According to GW (G₀W₀@r2SCAN), triclinic PdSe2Br6 (No. 2) (2 GPa) has a calculated smallest direct gap of 2.089 eV.
At the DFT-PBEsol level, CuAg2C3N3S3 (Cm) (+2.4% biaxial strain in the (001) plane) shows a static permittivity of 6.2.
At the DFT-PBEsol level, orthorhombic Rb2P5N (No. 69) shows a highest zone-centre vibration of the computed cell of 1279 cm⁻¹.
According to DFT-PBEsol, hexagonal Ir3Ni3Ge2Si (No. 189) (remark: without LO-TO splitting) has a top optical phonon of 393 cm⁻¹.
According to DFT-PBEsol, hexagonal Nb4ZnC2S (No. 187) has a lowest optical phonon at the zone centre (negative if imaginary) of 89.44 cm⁻¹, a resistivity from phonons at 300 K (in the basal plane) of 37.76 μΩ cm, a resistivity from phonons at 300 K (along c) of 47.90 μΩ cm, an electron-phonon coupling constant λ of 0.593 and an electrons' mean free path at 300 K of 3.720 nm.
According to DSH, tetragonal YScO2S (No. 99) has a calculated band gap of 5.24 eV.
According to DFT-PBEsol, Y2TeSeF2 (C2/m) (+1% biaxial strain in the (010) plane) has an energy relative to the unstrained cell of 1.799 meV/atom and a mean in-plane stress, positive in tension of 1.279 GPa.
According to DFT-PBEsol, tetragonal La-Ga compound LaGa4 (No. 139) has a volume of 19.9 Å³ per atom.